trigonal HfRhGe (space group P31m), Zn substituting for Ge (next to 3 Hf and 6 Rh), 1 out of 9 by r2SCAN => lattice constant a 6.583 Å, cell parameter along the c axis 3.902 Å, mean distance between the dopant and its 9 nearest neighbours 2.623 Å, change in average atomic volume -0.181 %
La2Rh4GaAs3 (space group C222), Ni substituting for Rh (site 2 of 3), 1 in 12 by r2SCAN => lattice constant a 6.106 Å, b 5.996 Å, cell parameter along the c axis 10.07 Å, mean distance between the dopant and its 4 nearest neighbours 2.416 Å, change in average atomic volume -0.295 %
tetragonal Mg5Si3 (space group I4/mcm), Pb substituting for Mg (5-fold site), 1 out of 40 by PBEsol => lattice constant a 6.757 Å, cell parameter along the c axis 13.53 Å, mean distance between the dopant and its 5 nearest neighbours 2.999 Å, change in average atomic volume 0.860 %
monoclinic GeSi5C5Sn (space group P2), Al substituting for Si (next to 4 C), 1 out of 10 by r2SCAN => lattice constant a 4.657 Å, b 4.659 Å, cell parameter along the c axis 7.457 Å, mean distance between the dopant and its 4 nearest neighbours 2.026 Å, change in average atomic volume 1.033 %
hexagonal Na2LiAu3 (space group P63/mmc) by r2SCAN => lattice constant a 5.554 Å, cell parameter along the c axis 8.638 Å [lab value: a = 5.53, c = 8.674 Å (ordered MgZn2 type)]
trigonal Ga4Al2P3Sb3 (space group P3m1), Ge substituting for Ga (site 2 of 4), 1 out of 12 by r2SCAN => lattice constant a 4.120 Å, cell parameter along the c axis 20.14 Å, mean distance between the dopant and its 4 nearest neighbours 2.561 Å, change in average atomic volume 0.527 %
SnSiGe2 (space group R3m), Ga substituting for Sn (site 2 of 2), 1 in 8 by PBEsol => lattice constant a 4.085 Å, cell parameter along the c axis 40.58 Å, mean distance between the dopant and its 4 nearest neighbours 2.480 Å, change in average atomic volume -1.651 %
monoclinic Cs2AsTe3 (space group P21/c) by r2SCAN => lattice constant a 10.95 Å, b 9.593 Å, cell parameter along the c axis 11.55 Å